Calculated properties

formula & case & functional & remark & result \\
\hline
*CH₂CH(CH)O → *CH₂CH(C)O + *H over Mo(321) & - & r²SCAN+rVV10//rev-vdW-DF2 & not checked against measurements & surface reaction energy ΔE, each adsorbate in its own cell -0.80 eV \\
Al(C₂H₅)F* → Al(C₂H₅)* + F* on Al/Rh-terminated RhAl(110) & - & optB88-vdW//rev-vdW-DF2 & this method puts whole depositions too far uphill & surface reaction energy ΔE, each adsorbate in its own cell 0.72 eV \\
Re(0001) with 1.0 F/nm² on the terrace & etch step *ReF + *F → ReF2(g) (the Re is an adatom, and takes F from the terrace), periodic surface cell, 1.05 nm² in area & RPBE//r²SCAN+rVV10 & not checked against measurements; the open-shell product is less sure & ΔE_rxn including desorption of the products 4.44 eV; reaction energy of the product desorption step 4.66 eV \\
C₂H₂* → CHC* + H* on Co/Si-terminated CoSi(100) & - & r²SCAN+rVV10//rev-vdW-DF2 & not checked against measurements; the slab's lower magnetic state isn't used & surface reaction energy ΔE, each adsorbate in its own cell 0.57 eV \\
*CH₂C(C)CHO → *CH₂C(C)CO + *H over Ru(10-15) & - & rev-vdW-DF2 & not checked against measurements & surface reaction energy ΔE, each adsorbate in its own cell -0.15 eV \\
surface step CCH₂CH₂CH(O)CHC* + O* → CCHCH₂CH(O)CHC* + OH* on the (110) face of tungsten & - & r²SCAN+rVV10//rev-vdW-DF2 & not checked against measurements & surface reaction energy ΔE, each adsorbate in its own cell 1.11 eV \\
hydroxylated α-Al₂O₃(0001) with 15.3 bridging OH/nm² & reaction O-H* + (O)2MoF4* → (O)3MoF3* + HF (later ligand exchange; following O-H* + MoF6 → O-MoF5* + HF and then O-H* + O-MoF5* → (O)2MoF4* + HF; the grafted Mo is bonded to two O and one OH of the surface), slab model with a 1.37 nm² lateral cell & rev-vdW-DF2//r²SCAN+rVV10 & not checked against measurements & overall reaction energy, products separated 0.86 eV; best-site reaction energy, products separated -0.11 eV; pre-desorption reaction energy (to adsorbed products) 0.24 eV; E_des (product) 0.61 eV \\
H-covered Si(001)-2×1 & reaction Sn (second layer) + Si (top layer) → Sn (top layer) + Si (second layer) (direct exchange between the top two layers; the two bonded atoms swap places directly, with no adatom or vacancy to help), 2.36 nm² cell & HSE06-D3(BJ)//r²SCAN+rVV10 & not checked against measurements & ΔrE 0.05 eV \\
H-passivated Si(001)-2×1, except at the reaction site, with a single P atom in the closest non-bonded top-layer site of the same type & reaction Cl* + H* → HCl(g) (recombinative desorption) at the two atoms of one dimer (Si-Cl and Si-H), P with no H attached, in-plane cell area 2.36 nm2 & RPBE//r²SCAN+rVV10 & not checked against measurements; a bare dimer is flat rather than buckled in some state & overall reaction energy, products separated 2.49 eV; pre-desorption reaction energy (to adsorbed products) 2.65 eV; E_des (product) -0.17 eV \\
amorphous Si₃N₄ with surface densities of 4.3 NH₂ and 4.3 NH per nm² & reaction N-H* + MoO2Cl2 → N-MoO2Cl* + HCl at a full inhibitor layer of 1,2,4-triazole (bound by triazole + NH2* → C2H2N3* + NH3; 3.4 per nm²), 1.16 nm² of surface per supercell & rev-vdW-DF2//r²SCAN+rVV10 & not checked against measurements; its edge-sharing tetrahedra may be unusually reactive; one patch of a glass that a learned potential made; other bonds change too; the slab has a lower form & E(adsorbed products) − E(separated reactants) -0.02 eV; ΔE_rxn (separated reactants → separated products) 0.75 eV \\
elementary step CH₃N(CH₃)CH₂CHN(CH₃)CH₃* + * → CH₃N(CH₃)CH₂CHN(CH₂)CH₃* + H* on NiSi₂(111) with Si termination & - & optB88-vdW//rev-vdW-DF2 & not checked against measurements & surface reaction energy ΔE, each adsorbate in its own cell 0.17 eV \\
TiI₃(ads) → TiI₂(ads) + I(ads) on Si-terminated C54-phase TiSi₂(111) & - & r²SCAN+rVV10//rev-vdW-DF2 & this method puts whole depositions too far uphill & surface reaction energy ΔE, each adsorbate in its own cell 0.16 eV \\
amorphous TiO₂ with 4.1×10¹⁴ OH/cm² & reaction O-H* + MoO2Cl2 → O-MoO2Cl* + HCl at a full inhibitor layer of butanethiol (bound by BuSH + OH* → C4H9S* + H2O; 2.7 per nm²), 1.46 nm² of surface per supercell & optB88-vdW//r²SCAN+rVV10 & not checked against measurements; one patch of a glass that a learned potential made & E(adsorbed products) − E(separated reactants) -0.59 eV \\
*CH₃CH(CH₃)O → *CH₃C(CH₃)O + *H over Cu(111) & - & optB88-vdW//rev-vdW-DF2 & not checked against measurements & surface reaction energy ΔE, each adsorbate in its own cell 0.60 eV \\
non-crystalline SiO₂ with 1 mol of OH per 6 mol of Si (simulation cell Si₃₆O₇₅H₆) & reaction Si-O + H2 → Si-H + H-O of one molecule with one Si-O bond, single 1.64 Å bond picked for low TS energy, attacked Si 4-fold coordinated by O, leaving O 2-fold coordinated by Si, bond angle at that O 120° & r²SCAN+rVV10 & this method missed its lab check on reaction energies; the glass is a bond-switching model & ΔrE relative to the infinitely separated molecule and glass, negative if exoergic 0.75 eV \\
the reaction SiF2N(CH3)2* → SiFN(CH3)2* + F* on Si-terminated PtSi(011) (axes b < a < c) & - & r²SCAN+rVV10//rev-vdW-DF2 & not checked against measurements & surface reaction energy ΔE, each adsorbate in its own cell -0.15 eV \\